We ran RPBE//r²SCAN+rVV10 on a neutral Al atom on Si's site in clean Si(001)-2×1, strained by −1.5% in its plane (2.29 nm² cell) (remark: r2SCAN+rVV10 missed its lab check; includes a rearrangement of the surface; may include the trapping of the dopant's carrier) and found that its E_seg(9→2), negative = favourable is -0.52 eV, its ΔE(9→3) under a dimer row, negative when favorable is -0.62 eV and its layer-9-to-layer-4 segregation energy, beneath-dimer-row position, negative values favour segregation is -0.16 eV.